| Formula | Symmetry | System | Method | E_strain [meV atom⁻¹] | Average in-plane normal stress (+ tensile, − compressive) [GPa] |
|---|---|---|---|---|---|
| monoclinic Sn₄S₃Se₅ | Cm | under biaxial strain of -4.5% in the (010) plane | rev-vdW-DF2 | 25.59 | -3.786 |